Simulation summary

r2SCAN meta-GGA run on LiV3O8 (P21/m), (10-1) surface finished: E_vac − E_VBM = 7.29 eV
r2SCAN+rVV10 run on Ba6BiP3 (Pmn21), (010) surface finished: E_vac − E_VBM = 2.17 eV
r2SCAN+rVV10 run on trigonal Mg2Ga2Se5(0001) surface (P-3m1) finished: E_vac − E_VBM = 5.30 eV
r2SCAN meta-GGA run on tetragonal Ca2LaAuF8(112) surface (I4/mmm) finished: E_vac − E_VBM = 5.70 eV
r2SCAN meta-GGA run on rhombohedral NiTiF6(01-12) surface (R-3) finished: E_vac − E_VBM = 8.09 eV
r2SCAN meta-GGA run on orthorhombic NaGaO2(100) surface (Pna21) finished: E_vac − E_VBM = 5.14 eV
r2SCAN+rVV10 run on ternary skutterudite Ge3Ir2S3(10-11) surface finished: E_vac − E_VBM = 4.91 eV
r2SCAN meta-GGA run on tetragonal Li4WO5(110) surface (I4) finished: E_vac − E_VBM = 5.87 eV